Simulation summary

[PBEsol on r²SCAN geometries] extra Ta atom in organosilicate glass (SiCOH) with CH2 as a quarter of its bridges, q = +2, EF = Eg/2 above the VBM, average of the lowest-energy sites of all cells (remark: not checked against measurements; the glass is a bond-switching model): solution energy with bulk tantalum as the reference state = 6.12 eV, solution energy relative to a free Ta atom = -2.81 eV
[r²SCAN-D4//ωB97X-D3(BJ)] ZrH2F2 + AlH3 → ZrH3F + AlH2F (gas-phase ligand exchange) (remark: not checked against measurements): ΔrH(298 K) = 57.9 kJ mol⁻¹
[DFT (r2SCAN)] Cu diffusion along the coincidence-site-lattice interface between Ru(0001) and N-terminated TiN(111), lattices matched 16:13 by surface cells, in-plane rotation 13.9°, TiN lattice strained to fit by 0.3% and 0.3% (remark: this method missed its lab check; an idealized interface): energy of Cu in the substitutional position above its ground-state configuration there = 0.00 eV
[r²SCAN+rVV10] Si(001)-2×1 with the top layer replaced by Ge, clean elsewhere, band of the bend of GeH bonded to Ge and two Si (2 modes per cell) at the reacting site after the step SiH2* → SiH* + H* (bridging neighbouring atoms of two dimers in one row (Ge and Ge)), 2.4 nm² supercell (remark: not checked against measurements; the product may have lower forms): IR intensity per cell with the field normal to the surface = 0.0 km/mol